## Ga1 Hg1 In1 Se4 [I-4]
HSE06+D3 results
cell volume per atom: 26.4 A^3/atom

## guyanaite (chromium(III) oxide hydroxide) [Pnnm]
DFT-r2SCAN results
net magnetic moment μ: 0.00 μB per atom